Simulation summary

Formula & Symmetry & Theory & Shear modulus μ [GPa] & Elastic modulus (E) [GPa] \\
\hline
Ca$_{2}$Ni$_{3}$O$_{8}$ & C2/m & r2SCAN+U+rVV10 & 60 & 160 \\
orthorhombic LaLuO$_{3}$ & - & r²SCAN & 75 & 193 \\
Ti$_{2}$Si & I4/mcm & r²SCAN & 109 & 264 \\
AgIn3Te2Se3 & P1 & r2SCAN+rVV10 & 14 & 37 \\
Dy$_{3}$Ni$_{7}$B$_{2}$ & P6$_{3}$/mmc & r²SCAN & 75 & 193 \\
Rh$_{2}$MoO$_{6}$ & P4$_{2}$/mnm & r2SCAN+U & 101 & 269 \\
NaAgSc$_{6}$I$_{12}$ & R$\bar{3}$ & r2SCAN+rVV10 & 17 & 40 \\
Mg$_{3}$WO$_{6}$ & R$\bar{3}$ & r²SCAN & 73 & 188 \\
K$_{3}$LaF$_{6}$ & Ia$\bar{3}$ & r2SCAN+rVV10 & 11 & 28 \\
BiTi$_{2}$O$_{4}$ & C2/m & r²SCAN & 18 & 46 \\
ScSbO$_{4}$ & I4$_{1}$md & r²SCAN & 95 & 245 \\
Rb2AgFeF6 & Fm-3m & r2SCAN+U & 17 & 47 \\
ThZr$_{5}$C$_{4}$N$_{2}$ & P2$_{1}$/m & r²SCAN & 135 & 329 \\
La$_{2}$PtAuBi$_{2}$ & P$\bar{3}$m1 & r2SCAN+D4 & 31 & 83 \\
Fe2Al3Si3 & P21/c & r²SCAN & 100 & 248 \\
K2Nd18Te21 & P-3 & r2SCAN+rVV10 & 27 & 69 \\